Simulation summary

4H-SiC, carbon antisite on the silicon site paired with a scandium dopant on a silicon site, in its lowest form at each charge by r²SCAN (remark: not checked against measurements) → relaxation volume (charge -1, Fermi level at the valence band top) -0.2 Å³, relaxation volume (charge -1, Fermi level at the conduction band bottom) -0.5 Å³, slope of the formation energy with tensile biaxial strain in the (001) plane (charge -1, Fermi level at the valence band top) -25 meV/%, slope of the formation energy with tensile strain under uniaxial stress along [100] (charge -1, Fermi level at the valence band top, minimum over orientations) -44 meV/%, slope of the formation energy with tensile strain under uniaxial stress along [100] (charge -1, Fermi level at the valence band top, maximum over orientations) 14 meV/%
zircon-type ZrSiO4, phosphorus dopant on a silicon site paired with the hydrogen interstitial, in its lowest form at each charge by DD-r²SCAN (remark: not checked against measurements) → relaxation volume (charge -2, Fermi level at the valence band top) 7.8 Å³, relaxation volume (charge -2, Fermi level at the conduction band bottom) -0.8 Å³, slope of the formation energy with tensile biaxial strain in the (001) plane (charge -2, Fermi level at the valence band top) -17 meV/%, slope of the formation energy with tensile strain under uniaxial stress along [100] (charge -2, Fermi level at the valence band top, minimum over orientations) -22 meV/%, slope of the formation energy with tensile strain under uniaxial stress along [100] (charge -2, Fermi level at the valence band top, maximum over orientations) 5 meV/%
rock-salt ZrN in No. 225, iron dopant on a zirconium site by RPBE (remark: not checked against measurements) → relaxation volume -3.1 Å³, local moment on the solute 3.0 μB, change in the total moment from the defect 3.1 μB, slope of the formation energy with tensile biaxial strain in the (001) plane 71 meV/%, slope of the formation energy with tensile strain under uniaxial stress along [100] 29 meV/%
α-BeO, molybdenum interstitial, in the lowest form on its migration path by GGA-PBEsol (remark: not checked against measurements) → relaxation volume (charge +2, Fermi level at the valence band top) 23.5 Å³, relaxation volume (charge +2, Fermi level at the conduction band bottom) 38.9 Å³
rutile SnO2 in P42/mnm, Co on Sn's site, in its lowest form at each charge by HSE (remark: the spin is unsure; not checked against measurements) → relaxation volume (charge +1, Fermi level at the valence band top) -10.3 Å³, relaxation volume (charge +1, Fermi level at the conduction band bottom) -1.5 Å³
diamond cubic Si in No. 227, antimony at a substitutional site paired with tellurium at a substitutional site, in its lowest form at each charge by DD-r²SCAN (remark: the pair may not be bound) → relaxation volume (charge +2, Fermi level at the valence band top) 25.7 Å³, relaxation volume (charge +2, Fermi level at the conduction band bottom) 20.2 Å³, slope of the formation energy with tensile biaxial strain in the (001) plane (charge +2, Fermi level at the valence band top) -201 meV/%, slope of the formation energy with tensile strain under uniaxial stress along [110] (charge +2, Fermi level at the valence band top, minimum over orientations) -111 meV/%, slope of the formation energy with tensile strain under uniaxial stress along [110] (charge +2, Fermi level at the valence band top, maximum over orientations) -77 meV/%
cubic AlOs in No. 221, V_Os–P complex, P next to 7 Os and 4 Al, one Al atom moved from its own site to a site of Os by r²SCAN (remark: rough, from a coarse k-mesh) → relaxation volume 0.3 Å³
ZB GaAs, gallium antisite on the arsenic site paired with a magnesium dopant on a gallium site, in its lowest form at each charge by DD-r²SCAN → relaxation volume (charge -1, Fermi level at the valence band top) 11.2 Å³, relaxation volume (charge -1, Fermi level at the conduction band bottom) -7.0 Å³, slope of the formation energy with tensile biaxial strain in the (001) plane (charge -1, Fermi level at the valence band top) -60 meV/%, slope of the formation energy with tensile strain under uniaxial stress along [110] (charge -1, Fermi level at the valence band top, minimum over orientations) -67 meV/%, slope of the formation energy with tensile strain under uniaxial stress along [110] (charge -1, Fermi level at the valence band top, maximum over orientations) 8 meV/%
tetragonal TaTiN2 in No. 141, V_Ta–F complex, F next to 6 N and 2 Ta and 1 Ti, one Ti atom moved from its own site to a site of Ta by r²SCAN (remark: the real crystal is probably full of vacancies, unlike this ideal one; rough, from a coarse k-mesh) → relaxation volume 1.7 Å³
CuAu-I ordered InGaAs2 in P-4m2, Pt on Ga's site, an ordered alloy, in its lowest form at each charge by r²SCAN (remark: not checked against measurements) → relaxation volume (charge 0) -2.4 Å³, slope of the formation energy with tensile biaxial strain in the (001) plane (charge 0) -82 meV/%, slope of the formation energy with tensile strain under uniaxial stress along [100] of the tetragonal cell (charge 0, minimum over orientations) -73 meV/%, slope of the formation energy with tensile strain under uniaxial stress along [100] of the tetragonal cell (charge 0, maximum over orientations) -7 meV/%
cubic RuSi in No. 221, V_Si–I complex, I next to 8 Ru and 6 Si by r²SCAN (remark: rough, from a coarse k-mesh) → relaxation volume 13.9 Å³
A-type La2O3, hafnium dopant on a lanthanum site paired with a strontium dopant on a lanthanum site, in its lowest form at each charge by r²SCAN (remark: not checked against measurements) → relaxation volume (charge 0) -1.1 Å³, slope of the formation energy with tensile biaxial strain in the (001) plane (charge 0) 129 meV/%, slope of the formation energy with tensile strain under uniaxial stress along [100] (charge 0, minimum over orientations) 18 meV/%, slope of the formation energy with tensile strain under uniaxial stress along [100] (charge 0, maximum over orientations) 35 meV/%
monoclinic HfO2 in P21/c, In on Hf's site next to interstitial Cu, in its lowest form at each charge by DD-r²SCAN (remark: not checked against measurements) → relaxation volume (charge +1, Fermi level at the valence band top) 8.6 Å³, relaxation volume (charge +1, Fermi level at the conduction band bottom) 9.8 Å³
diamond-cubic Ge in Fd-3m, P on Ge's site next to S on Ge's site, in its lowest form at each charge by r²SCAN → relaxation volume (charge +1, Fermi level at the valence band top) 1.5 Å³, relaxation volume (charge +1, Fermi level at the conduction band bottom) 9.0 Å³, slope of the formation energy with tensile biaxial strain in the (001) plane (charge +1, Fermi level at the valence band top) -9 meV/%, slope of the formation energy with tensile strain under uniaxial stress along [110] (charge +1, Fermi level at the valence band top, minimum over orientations) -65 meV/%, slope of the formation energy with tensile strain under uniaxial stress along [110] (charge +1, Fermi level at the valence band top, maximum over orientations) 56 meV/%
trigonal Nb2N in No. 162, carbon interstitial, most stable site, C takes a site of N and pushes that atom out, C next to 6 Nb, host N displaced off the lattice sites by r²SCAN (remark: rough, from a coarse k-mesh) → relaxation volume 4.1 Å³
cubic AlRu in No. 221, diffusion of interstitial iodine, at rest I takes a site of Al and pushes that atom out, at the highest saddle for diffusion in three dimensions, I next to 4 Ru and 4 Al, host Ru displaced off the lattice sites by r²SCAN (remark: rough, from a coarse k-mesh) → relaxation volume 37.6 Å³